DFT results

According to LAK on r2SCAN geometries, an O atom (bonded to 1 In, 1 Ga and 1 Zn; 3.66 Å from the defect) at interstitial H (charge -1; as a hydroxyl; nearest metals Ga at 2.3 Å, Zn at 2.4 Å, In at 2.6 Å, Zn at 2.9 Å and In at 3.0 Å) in low-density amorphous InGaZnO4 (4.75 g/cm³) (remark: such values missed their lab check; a learned potential made the glass; metals trap two of the electrons, and in HSE06 such forms are almost never as stable as charge +1) has a C_Q (e²qQ/h) of ¹⁷O of 2.86 MHz.